hydroxylated monoclinic ZrO2 (001) facet with 7.5 μ-OH groups per nm², C atom (in C12H29N3Ta; bonded to 2 H, N and C; one of 4 alike) of the adsorbed product of the step O-H* + Ta(NtBu)(NEt2)3 → O-Ta(NtBu)(NEt2)2* + HNEt2, coverage 0.93 per nm² by HSE06 ΔSCF on r2SCAN+rVV10 geometries (remark: its lab check passed, but had no case like this; the product may have lower forms) → C 1s BE (vs. E_vac of the adsorbate-free surface, one-point calibration to experiment) 290.23 eV
clean anatase-TiO2(101) slab, C atom (in C3H7O; bonded to H, O and 2 C) of the adsorbed product of the step Ti(OiPr)4 → Ti(OiPr)3* + OiPr*, coverage 0.86 per nm² by HSE06 ΔSCF on r2SCAN+rVV10 geometries (remark: its lab check passed, but had no case like this; the product may have lower forms) → C 1s BE (vs. E_vac of the adsorbate-free surface, one-point calibration to experiment) 291.74 eV
ZnO(10-10) (wurtzite), hydroxylated, with 3.0 terminal OH/nm², 3.0 bridging OH/nm² and 3.0 H2O/nm², C atom (in C9H21O3Ti; bonded to 3 H and C; one of 6 alike) of the adsorbed product of the step O-H* + Ti(OiPr)4 → O-Ti(OiPr)3* + iPrOH, coverage 0.75 per nm² by HSE06 ΔSCF on r2SCAN+rVV10 geometries (remark: its lab check passed, but had no case like this; the product may have lower forms) → C 1s BE (vs. E_vac of the adsorbate-free surface, one-point calibration to experiment) 289.69 eV
clean InP(110) slab, C atom (in C2H6In; bonded to 3 H and In; C-In 2.17 Å) of reacted InMe3 (split into C2H6In (on In and P) and CH3 (on P)), coverage 0.68 per nm² by r2SCAN ΔSCF on r2SCAN+rVV10 geometries (remark: its lab check passed, but had no case like this; other products may be lower) → C 1s BE (vs. E_vac of the adsorbate-free surface, one-point calibration to experiment) 287.98 eV
Ir(111), with a quarter layer of O in fcc hollows (2×2), C atom (bonded to 3 H and Si; one of 3 alike) of intact adsorbed SiMe3(OH), coverage 0.98 per nm² by RPBE ΔSCF on r2SCAN+rVV10 geometries (remark: its lab check passed, but had no case like this) → C 1s core-level binding energy (CLBE, Fermi-level reference, aligned to one measured peak) 283.84 eV
pristine platinum (111) substrate, C atom (in C2H6Ga; bonded to 3 H and Ga; one of 2 alike) of the adsorbed product of the step GaMe3 → GaMe2* + Me*, coverage 0.94 per nm² by PBEsol ΔSCF on r2SCAN+rVV10 geometries (remark: its lab check passed, but had no case like this; the program warned about the relaxation's electronic state; the product may have lower forms) → C 1s core-level binding energy (CLBE, Fermi-level reference, aligned to one measured peak) 282.62 eV
amorphous Al2O3 surface at a coverage of 7.2 OH per nm², C atom (bonded to 3 H and C; one of 12 alike) of intact adsorbed Hf(OtBu)4, coverage 0.45 per nm² by HSE06 ΔSCF on r2SCAN+rVV10 geometries (remark: its lab check passed, but had no case like this; one small patch, and a learned potential made the glass; the surface is metastable, as it has a lower form; partly dissociated, with a bond stretched by over 18%; a bond of the surface opens) → C 1s BE (vs. E_vac of the adsorbate-free surface, one-point calibration to experiment) 289.54 eV
Mo(110) surface with a 1/2 ML (2×1) oxygen overlayer in threefold sites, C atom (in C8H21N2Si; bonded to 3 H and C; one of 4 alike) of reacted SiH2(NEt2)2 (split into C8H21N2Si (on O) and H (on Mo)), coverage 0.55 per nm² by RPBE ΔSCF on r2SCAN+rVV10 geometries (remark: its lab check passed, but had no case like this; other products may be lower; the hole is probably overscreened in this small cell) → C 1s core-level binding energy (CLBE, Fermi-level reference, aligned to one measured peak) 285.19 eV
pristine (001) facet of C54-type TiSi2, C atom (in C9H17N2Zr; bonded to H, 2 C and Zr; one of 5 alike) of reacted ZrCp(NMe2)3 (split into C9H17N2Zr (on Si and Ti) and C2H6N (on Ti)), coverage 0.64 per nm² by PBEsol ΔSCF on r2SCAN+rVV10 geometries (remark: its lab check passed, but had no case like this; the thin slab distorts; the surface is metastable, as it has a lower form; other products may be lower; a charge-transfer final state, so the main line may lie higher) → C 1s core-level binding energy (CLBE, Fermi-level reference, aligned to one measured peak) 284.94 eV
α-cristobalite SiO2(101) with 4.9 single silanols per nm², C atom (in C13H17O4Zr; bonded to H, 2 C and Zr; C-C 1.49 to 1.53 Å, C-Zr 2.30 Å) of the adsorbed product of the step O-Zr(MeCp)2(OMe)* + O3 → O-Zr(MeCp)(OMe)(MeCpO3)* (earlier: Zr(MeCp)2Me(OMe) binds at O-H and loses Me as CH4), coverage 0.61 per nm² by PBEsol ΔSCF on r2SCAN+rVV10 geometries (remark: its lab check passed, but had no case like this; the product may have lower forms) → C 1s BE (vs. E_vac of the adsorbate-free surface, one-point calibration to experiment) 289.75 eV
pristine copper (111) substrate, C atom (bonded to 2 H, N and C) of intact adsorbed (3-aminopropyl)triethoxysilane, coverage 0.67 per nm² by PBEsol ΔSCF on r2SCAN+rVV10 geometries (remark: its lab check passed, but had no case like this) → C 1s core-level binding energy (CLBE, Fermi-level reference, aligned to one measured peak) 285.74 eV
pristine ruthenium (0001) substrate, C atom (in C14H18Ru; bonded to 2 H and 2 C; one of 2 alike) of reacted Ru(EtCp)2 (rearranged), coverage 0.99 per nm² by r2SCAN ΔSCF on r2SCAN+rVV10 geometries (remark: its lab check passed, but had no case like this; other products may be lower; the hole is probably overscreened in this small cell; a charge-transfer final state, so the main line may lie higher) → C 1s core-level binding energy (CLBE, Fermi-level reference, aligned to one measured peak) 285.59 eV
bare AlN(10-10), C atom (bonded to 2 H, N and C; C-N 1.45 Å, C-C 1.53 Å; one of 3 alike) of intact adsorbed Hf(NEtMe)4, coverage 0.59 per nm² by HSE06 ΔSCF on r2SCAN+rVV10 geometries (remark: its lab check passed, but had no case like this; partly dissociated, with a bond stretched by over 18%; at best metastable, as a reacted form is lower) → C 1s BE (vs. E_vac of the adsorbate-free surface, one-point calibration to experiment) 291.00 eV
pristine tungsten (110) substrate, C atom (in C4H10AlO; bonded to 3 H and C; one of 2 alike) of the adsorbed product of the step AlMe2(OiPr) → AlMe(OiPr)* + Me*, coverage 0.88 per nm² by PBEsol ΔSCF on r2SCAN+rVV10 geometries (remark: its lab check passed, but had no case like this; the product may have lower forms) → C 1s core-level binding energy (CLBE, Fermi-level reference, aligned to one measured peak) 284.93 eV
bare Co(0001), C atom (bonded to 3 H and Pt; one of 3 alike) of intact adsorbed Pt(MeCp)Me3, coverage 1.19 per nm² by RPBE ΔSCF on r2SCAN+rVV10 geometries (remark: its lab check passed, but had no case like this; at best metastable, as a reacted form is lower; the hole is probably overscreened in this small cell; a charge-transfer final state, so the main line may lie higher) → C 1s core-level binding energy (CLBE, Fermi-level reference, aligned to one measured peak) 284.29 eV
clean m-HfO2(-111), C atom (bonded to 2 C and F; one of 2 alike) of intact adsorbed hexafluorobutadiene, coverage 0.76 per nm² by HSE06 ΔSCF on r2SCAN+rVV10 geometries (remark: its lab check passed, but had no case like this; at best metastable, as a reacted form is lower) → C 1s BE (vs. E_vac of the adsorbate-free surface, one-point calibration to experiment) 292.49 eV